Computed values

Calculations on a free-standing (100) slab of polar orthorhombic (Pca21) HfO2 with 6 cation layers (polar axis c, 1×2 cell, bare, doped with 1 Nb for Hf and 1 N for O per 51 Å² cell, dopants in the middle layers) with r2SCAN on r2SCAN+rVV10 geometries (remark: not checked against measurements; the doped film is only metastable) yield a solution energy (taking up monoclinic NbON and giving off monoclinic HfO2) of 0.511 eV per Nb and a magnitude of the change on doping in the vacuum-level step of 0.12 eV.

Calculations on a free-standing (100) slab of polar orthorhombic (Pca21) ZrO2 with 6 cation layers (polar axis c, 1×2 cell, bare, doped with 1 Nb for Zr and 1 N for O per 51 Å² cell, dopants in the middle layers) with LDA on r2SCAN+rVV10 geometries (remark: not checked against measurements; the doped film is only metastable) yield a solution energy (taking up monoclinic NbON and giving off monoclinic ZrO2) of 0.660 eV per Nb and a magnitude of the change on doping in the vacuum-level step of 0.07 eV.